DFT results

Compound  Symmetry  System  Functional  Remark  Result
bare bixbyite In₂O₃(111) surface  -  reaction InCl3(PEt3)2* + 3 H* (on O) → In vacancy holding 3 H + InCl3(PEt3)2(g) at a top In atom (originally bonded to 5 O), 1.78 nm² surface cell  HSE06-D3(BJ)//r²SCAN+rVV10  not checked against measurements; a state may be metastable  etch product desorption energy 2.98 eV
gas-phase dissociative ionization e⁻ + Mo(NtBu)2Me2 → Mo(NtBu)Me2⁺ + NtBu + 2 e⁻  -  -  PBE0-D3(BJ)//ωB97X-D3(BJ)  not checked against measurements  thermochemical threshold at 0 K 11.20 eV
Zn interstitial in hydrogenated amorphous silicon carbonitride (a-SiCN:H, 39 at.% H)  -  net charge 0, mean of the cells  r2SCAN  not checked against measurements; the glass is a bond-switching model  Em for migration 10 Å away from the lowest-energy site 2.14 eV
gaseous TiCl3(OSiMe3)  -  name: trichloro(trimethylsiloxo)titanium  ωB97M-V//ωB97X-D3(BJ)  -  C 2p weight in the hole orbital created by vertical ionization 51 %; O 2p weight in the hole orbital created by vertical ionization 19 %; Cl 3p weight in the hole orbital created by vertical ionization 9 %; Si 3p weight in the hole orbital created by vertical ionization 9 %; H 1s weight in the hole orbital created by vertical ionization 6 %; √⟨r²⟩ of the orbital emptied upon vertical ionization 2.2 Å
interstitial Sn inside the layer in free-standing monolayer 1T-SnSe2  -  -  HSE06  depends on the cell's size; the same atoms are lower as another defect; not checked against measurements  binding energy of the free neutral atom to the sheet (positive if bound) 2.06 eV
bare Mo(110) slab  -  surface Mo atom (bonded to 10 Mo, and to O of the adsorbate; 0.1 Å above the adsorbate-free surface's top heavy atom) beside intact adsorbed RuCpEt(CO)2, at a coverage of 0.89/nm²  RPBE ΔSCF on r²SCAN+rVV10 geometries  its lab check passed, but had no case like this  BE(Mo 3d5/2) relative to the Fermi edge with single-line experimental calibration 227.86 eV; ΔBE(Mo 3d5/2) vs. the substrate peak -0.03 eV
non-crystalline InGaZnO₄ carrying 6.9 OH per nm² of surface  -  surface O atom (bonded to H and Ga, and to Hf of the adsorbate; 0.7 Å below the adsorbate-free surface's top heavy atom) beside intact adsorbed HfCp(NMe2)3, at a coverage of 0.86/nm²  r²SCAN on r²SCAN+rVV10 geometries  one small patch, and a learned potential made the glass; the surface is metastable, as it has a lower form  ground-state Bader charge of O -1.32 e; Bader charge of O with the core hole (hole charge included) -0.82 e
3C-SiC (F-43m) with Al on 0.926% of the Si sites (4.5×10²⁰ cm⁻³)  -  periodic array of neutral dopants, at the undoped r2SCAN lattice, no spin-orbit coupling  LAK on r²SCAN geometries  not checked against measurements  E_VBM − EF of the pure host at equal hole concentration with a homogeneous compensating background charge 0.068 eV
non-crystalline SiO₂ with 4.1 surface OH groups per square nanometer  -  reaction AsH3 → AsH2* + H* (with the H going to the surface's O, opening one of the surface's Si-O bonds), 1.45 nm² supercell  r²SCAN+rVV10  not checked against measurements; one patch of a glass that a learned potential made; the slab has a lower form  energy change of reaction from isolated reactants to adsorbed products 0.62 eV
interstitial O in amorphous In-Ga-Zn oxide (In:Ga:Zn = 3:1:2)  -  at a site where it rests at charge 0 as a peroxide ion, with O bonded to Ga at 1.86 Å, In at 2.27 Å, and O bonded to Zn at 2.02 Å, In at 2.32 Å, Fermi level at the conduction band minimum, against ½O2  r2SCAN  a learned potential made the glass; not checked against measurements, and a related check on crystals missed; a single hole may be bound too weakly; one site in one model  charged-state formation energy (q = -1) 0.39 eV
P42/nmc ZrO₂ containing 6.25 cation% Gd, 3.12 cation% Ge and compensating vacancies on 1.56% of O sites  -  unstressed, disorder represented by a single Zr₂₉Gd₂GeO₆₃ quasirandom cell  LDA  the same calculation in r2SCAN+rVV10 missed its lab check  mean static k value at fixed strain 32.9; ε_min^S (static, smallest principal value) 23.8; second-largest principal static permittivity at constant strain 35.2; highest principal component of the static clamped-strain permittivity 39.5
amorphous InGaZnO_x (In/Ga/Zn molar ratio 1/2/1)  -  O atom (neighbours Zn at 1.86 Å (which has 3 O), Ga at 1.94 Å (6 O), Zn at 1.97 Å (4 O); 2.3 Å from the defect) at interstitial H (charge 0; as H on metal; nearest metals Zn at 1.7 Å, Zn at 2.6 Å, Ga at 2.9 Å, Ga at 3.2 Å and Zn at 3.3 Å)  HSE06 on r²SCAN geometries  a learned potential made the glass; the structure isn't a minimum in HSE06; this form is never the stable one in HSE06  l = 0 component of the spin population in the atom's PAW augmentation sphere 0.008 electrons; np↑ − np↓ within the atomic PAW sphere 0.217 electrons
gaseous Ru(C2Me2)(CO)3⁺  -  doublet, cation of: (2-butyne)tricarbonylruthenium  ωB97X-D3(BJ)  -  Ru Hirshfeld charge 0.36 e; Hirshfeld charge on the 2-butyne ligand 0.29 e; lowest net charge of one carbonyl ligand from Hirshfeld population analysis 0.09 e; most positive Hirshfeld fragment charge of any coordinated CO 0.13 e; Hirshfeld atomic spin population of ruthenium 0.97; Hirshfeld spin population on the 2-butyne ligand 0.02
gas-phase dissociation InMe(SH) → InMe + SH  -  -  PBE0-D3(BJ)//ωB97X-D3(BJ)  not checked against measurements  energy required to break the bond at T = 0 K 1.91 eV
strontium–tungsten neutral-atom pair in isolation  -  zero of energy at infinitely separated atoms, lowest electronic state obtained  scalar-relativistic r²SCAN  not checked against measurements; lacks spin-orbit coupling, which matters here  E_int at R = 1.8 Å 6.411 eV; E_int at R = 2 Å 2.770 eV; E_int at R = 2.2 Å 0.988 eV; E_int at R = 2.4 Å 0.182 eV; E_int at R = 2.6 Å -0.452 eV; E_int at R = 2.8 Å -0.868 eV
non-crystalline TiO₂ with 4.1 surface OH groups per square nanometer  -  MoCl5 adsorbed on a full inhibitor layer of 3-hexyne (bound by hexyne + H* → C6H11*; 2.7 per nm²), 1.46 nm² supercell  transition-state theory on r²SCAN+rVV10  not checked against measurements; one patch of a glass that a learned potential made; with estimated vibrations  Arrhenius activation energy of molecular desorption at 400 °C 0.90 eV; log10 of the pre-exponential factor for molecular desorption in s⁻¹ at 400 °C 18.6; log10 of the rate coefficient for molecular desorption in s⁻¹ at 250 °C 9.9; log10 of the rate coefficient for molecular desorption in s⁻¹ at 400 °C 11.8; log10 of the rate coefficient for molecular desorption in s⁻¹ at 550 °C 13.1
gas-phase reaction SiMe(NMe2)3 + HF → SiMeF(NMe2)2 + HNMe2  -  -  transition-state theory on r²SCAN-D4//PBE0-D3(BJ)  not checked against measurements; the barrier from the reactants' complex may be much higher  log10(k_obs/s⁻¹) under pseudo-first-order conditions, 100 Pa co-reactant, 200 °C 0.5; log10(k_obs/s⁻¹) under pseudo-first-order conditions, 100 Pa co-reactant, 300 °C 0.7; log10(k_obs/s⁻¹) under pseudo-first-order conditions, 100 Pa co-reactant, 400 °C 0.9
bare Ru(0001)  -  band of the B-F stretch of F bonded to B (one mode per cell) at the reacting site before the step F* + BF2* → BF3 (earlier: BF3 dissociates at its bond to F), 1.0 nm² cell  r²SCAN+rVV10  -  mean length of the bonds involved in the stretch 1.319 Å; Cartesian interatomic force constant along the bond 34.2 eV/Å²
decomposition of chemisorbed or physisorbed AlHI₂ to surface-bound AlHI and I on Al/Ir-terminated IrAl(110)  -  -  harmonic transition-state theory on RPBE//rev-vdW-DF2  a bond is so stretched that an adsorbate may be little more than its pieces; the barrier may be too low, as DFT didn't follow the whole path  lg(k_fwd/s⁻¹) at 200 °C 6.5; lg(k_fwd/s⁻¹) at 300 °C 7.5; lg(k_fwd/s⁻¹) at 400 °C 8.2; 300 °C reverse rate constant per site at unit coverages, log10(k/s⁻¹) 3.6
beta-Si₃N₄  -  Mg_Si center, overall spin moment 1 μB when the defect charge is -1, 0 μB when it is -2  DD-r²SCAN  from an extrapolated curve; such barriers missed their lab check, and real ones can be far lower  Eb,p (classical, CC diagram, q = -2 before capture) 0.44 eV
Ir  Fm-3m, cubic  freestanding [100]-oriented nanowire, 1.23 nm in diameter,, periodic cell of 32 atoms, current parallel to the wire, at 300 K  r2SCAN  not checked against measurements  G_ball (ΔEF = -0.2 eV) 20.3 G₀; G_ball (ΔEF = -0.1 eV) 17.5 G₀; G_ball (ΔEF = +0.1 eV) 15.8 G₀; G_ball (ΔEF = +0.2 eV) 17.0 G₀
amorphous Ga-Zn mixed oxide with a molar Ga-to-Zn ratio of 5:1  -  Ga atom (bonded to 3 O and 1 H; to 4 O without the defect; 1.67 Å from the defect) at an O vacancy holding one H (charge +1; as H on metal; the missing O was bonded to 3 Ga; nearest metals Ga at 1.7 Å, Ga at 1.8 Å, Ga at 2.2 Å, Ga at 3.5 Å and Ga at 3.5 Å)  HSE06 on r²SCAN geometries  such values missed their lab check; a learned potential made the glass  ⁷¹Ga NMR quadrupolar coupling parameter C_Q 28.5 MHz
Si2N2O  Cmc21  O on N's site next to a vacancy of Si, in its lowest form at each charge  HSE06  not checked against measurements  ΔE^f (q = +1, EF = Ev, hydrostatic, ΔV/V0 = -1.5%) -150 meV; ΔE^f (q = +1, EF = Ev, hydrostatic, ΔV/V0 = +1.5%) 134 meV; formation energy at -2% (001) biaxial strain relative to the unstrained crystal, charge state +1, Fermi level at the valence band maximum -692 meV; formation energy at +2% (001) biaxial strain relative to the unstrained crystal, charge state +1, Fermi level at the valence band maximum 499 meV; change in defect formation energy at -1% strain under uniaxial stress along [100], charge state +1, Fermi level at the VBM -111 meV; change in defect formation energy at +1% strain under uniaxial stress along [100], charge state +1, Fermi level at the VBM 98 meV
a bilayer of H-WSTe (Te-W-S from the bottom) on WSe2 in AbA CaC stacking  -  sites lettered from the bottom, anions in capitals, strained to a common lattice  HSE06 on r²SCAN+rVV10 geometries  not checked against measurements  E_VBM(Γ) − E_vac (top side) -6.161 eV; layer-projected weight of the valence band maximum (VBM) on layer 1 from the bottom 3 %; layer-projected weight of the valence band maximum (VBM) on layer 2 from the bottom 97 %; conduction band edge at K with respect to the vacuum level above the slab -5.003 eV; layer 1 contribution to the CBM (layers counted from the bottom) 100 %; layer 2 contribution to the CBM (layers counted from the bottom) 0.00 %
a stack of MoSe2, WSe2 and WSe2 (bottom to top) in AbA BaB AbA stacking  -  sites lettered from the bottom, anions in capitals, strained to a common lattice  rev-vdW-DF2 with spin-orbit coupling  not checked against measurements  layer 2 contribution to the CBM (layers counted from the bottom) 43 %; layer 3 contribution to the CBM (layers counted from the bottom) 9 %
cyclo-C(CO)CHCHCHCH adsorbed on Rh(211)  -  -  rev-vdW-DF2  this method missed its lab check  adsorption energy, with more negative values meaning stronger binding -3.79 eV; formation energy relative to H₂O(g), CH₄(g) and H₂(g) 5.39 eV
the gas-phase ion-pair formation e⁻ + Rh(PMe3) → Rh⁻ + PMe3⁺ + e⁻  -  -  PBE0-D3(BJ)//ωB97X-D3(BJ)  not checked against measurements; an atom's spin-orbit lowering may be too small  thermochemical threshold at 0 K 8.82 eV
Co  Fm-3m, cubic  freestanding 1.21-nm-thick (100)-oriented thin film, 7 monolayers, 300 K, transport along [011]  RPBE on rescaled PBEsol geometries  not checked against measurements  conductance per unit width in the ballistic limit 21.0 G₀/nm; area-normalized ballistic conductance 1.31 ×10¹⁵ S/m²; Sharvin conductance per unit area relative to the bulk value 0.820; ratio of electrical conductivity to that of the bulk for a common constant relaxation time 0.868; majority-spin ballistic conductance fraction G_maj/(G_maj + G_min) 42 %
gas-phase reaction Ru(chd)(CO)2 + Si(OH)2(OSiH3)2 → RuH(OSi(OH)(OSiH3)2)(chd)(CO)2  -  second reactant: a molecular model of a geminal silanol; surface modeled: silica; chd: 1,3-cyclohexadiene  transition-state theory with Eckart tunneling on r²SCAN-D4//ωB97X-D3(BJ)  not checked against measurements  log10 of the bimolecular rate constant in cm³/(molecule·s) at 100 °C (high-pressure limit) -25.2; log10 of the bimolecular rate constant in cm³/(molecule·s) at 200 °C (high-pressure limit) -23.6; log10 of the bimolecular rate constant in cm³/(molecule·s) at 300 °C (high-pressure limit) -22.5; log10 of the bimolecular rate constant in cm³/(molecule·s) at 400 °C (high-pressure limit) -21.7
Cu₂O(100) slab with 5.6 bridge-bonded OH per nm² (native Cu oxide model)  -  reaction aniline → NHPh* + H* (by N-H scission), cell footprint 1.43 nm², gas pressure set to 10 Pa  transition-state theory on r²SCAN+rVV10  this method missed its lab check on sticking probabilities; the product can fall back, so it assumes a further step that takes 1 s; with estimated vibrations  log10 of the site-normalised net rate (s⁻¹) at 150 °C, parallel reactions not considered -2.8; log10 of the site-normalised net rate (s⁻¹) at 250 °C, parallel reactions not considered -4.9; log10 of the site-normalised net rate (s⁻¹) at 350 °C, parallel reactions not considered -6.4; log10 of the site-normalised net rate (s⁻¹) at 450 °C, parallel reactions not considered -7.4
MoI₄* + SiCl₃* → MoI₃* + SiCl₃I* on Mo₃Si(110) (Si termination)  -  -  RPBE//rev-vdW-DF2  -  activation barrier from reactants adsorbed at infinite separation 1.06 eV
gaseous SiMe2(NiPr2)  -  name: (diisopropylamido)dimethylsilicon  binary-encounter-Bethe (BEB) theory on Hartree-Fock orbitals with an ωB97M-V threshold  not checked against measurements  electron-impact TICS at 50 eV 25.6 Å²; electron-impact TICS at 70 eV 27.1 Å²; electron-impact TICS at 100 eV 26.3 Å²; electron-impact TICS at 200 eV 20.7 Å²; electron-impact TICS at 500 eV 12.0 Å²; electron-impact TICS at 1000 eV 7.26 Å²